crystal & case & theory & Si-H Wiberg bond order (bond to the leaving group) & IAO partial charge of the central Si [e] & leaving H atom charge (IAO) [e] & Wiberg bond order of the Si–O bond being formed \\
\hline
first transition state in the aqueous oxidation of the Si-H bond of Si(OH)-H on an edge of a ten-atom cage cut from silicon and capped with H, as on a (100) face (a cluster model of silicon) by peracetic acid with HF & 3 further explicit waters, etchant at 1 mol/L, its parts already together, multistep oxidation; at this point: Si-O forms and 2 H transfers & ωB97M-V/SMD//B3LYP-D4 & 0.91 & 0.68 & -0.14 & 0.24 \\
first transition state in the aqueous oxidation of the Si-H bond of Si(OSiH3)(SiH3)2-H (a cluster model of silicon's native oxide) by H2O2 with HF & 3 further explicit waters, etchant at 1 mol/L, its parts already together, multistep oxidation; at this point: Si-O forms and 3 H transfers & ωB97M-V/SMD//B3LYP-D4 & 0.90 & 0.68 & -0.17 & 0.44 \\